- amorphous InGaZnO4 (a-InGaZnO4), O atom (bonded to 2 In and 2 Ga at 1.92 to 2.16 Å), sample 5, generated by quenching, no defect introduced: HSE06 on r²SCAN geometries (remark: such values missed their lab check; a learned potential made the glass) ¹⁷O QCC (C_Q) 2.57 MHz